DFT results

HSE06 gives palladium substituting for ruthenium (site 1 of 2) in Ru2CoNiAl4 (space group P4/mmm, No. 123) (on 1 of 8 sublattice sites) a substitution energy of -0.20 eV.
r2SCAN+rVV10 predicts that the (010) surface of Ta3Nb2Fe (space group Cmmm) (13.5 Å film) has a calculated band gap of 0.00 eV.
r²SCAN gives MgCd3SeTe3 (space group Pm, No. 6) a mean distance from Cd to its 4 nearest neighbours of 2.795 Å and a mean distance from Mg to its 4 nearest neighbours of 2.748 Å.
r²SCAN predicts that Ru2Ni3Cu2 (space group R-3m, No. 166) has a volume of 12.0 Å³/atom.
r²SCAN gives neutral antisite phosphorus on the antimony sublattice in B4PAs2Sb (space group Cm, No. 8) (supercell size: 48 atoms, reference: pure elements) a formation energy of -1.68 eV.
PBEsol predicts that niobium substituting for neptunium in YNpSb2 (space group P4/mmm, No. 123) (on 1 of 8 sublattice sites) has a density of states within about 0.4 eV of the Fermi level of 1.744 states/eV per atom, a spin polarisation near the Fermi level of 83.82 % and a largest spin moment on one atom of 3.629 μB.
r2SCAN0 gives RbNaPb2SbAs (space group Cm, No. 8) a calculated band gap of 1.14 eV.
rev-vdW-DF2 gives bismuth substituting for selenium (next to 1 Ta and 2 W) in Ta2NbWSe8 (space group Pmm2, No. 25) (on 1 of 16 sublattice sites) (remark: doubtful: it includes the strain energy of another functional's geometry) a substitution energy of 2.15 eV.
MACE-MPA-0 (machine-learned potential) gives a neutral carbon interstitial defect in MnFe6CoB4 (space group Cmm2, No. 35) (supercell size: 36 atoms, reference: pure elements) a formation energy of 2.53 eV.
PBEsol predicts that Sr4Mg3Al (space group P4/mmm) has a formation energy of -0.07 eV/atom.
HSEsol predicts that the (110) surface of MgSc2Zn (space group P4mm) (11.1 Å film) (remark: doubtful: it includes the strain energy of another functional's geometry) has a surface energy of 1.15 J/m2.
HISS predicts that a neutral oxygen interstitial defect in In5Al3As4Sb4 (space group R3m, No. 160) (cell size N_atoms = 48) has a calculated widest gap near the Fermi level of 0.462 eV and a calculated gap between filled and empty levels of 0.462 eV.
PBEsol predicts that the (100) UPb2 surface (space group Cmmm, No. 65) (6.7 Å thick layer) has a net magnetic moment of 0.55 μB/atom.
RS-DDH predicts that vanadium substituting for platinum in cooperite (PtS) (on 1 of 16 sublattice sites) has a calculated widest gap near the Fermi level of 0.870 eV, a calculated gap between filled and empty levels of 0.870 eV and a largest spin moment on one atom of 2.529 μB. In experiments on undoped PtS (tetragonal, B17, P42/mmc), the optical gap is 0.8 eV (polycrystal).
r²SCAN gives Zn substituting for Ti in C15 TiCo2 (space group Fd-3m) (1 in 8) a lattice constant a of 6.566 Å, a mean distance from the doped site to its 16 nearest neighbours of 2.742 Å and a change in volume per atom of -0.573 %.
r²SCAN predicts that a slab model of the (100) surface of Fe2Pt2Ni5 (thickness t ≈ 12 Å (ordered-cell indices), Mn substitution at the outermost Ni sites) has a work function of 4.77 eV.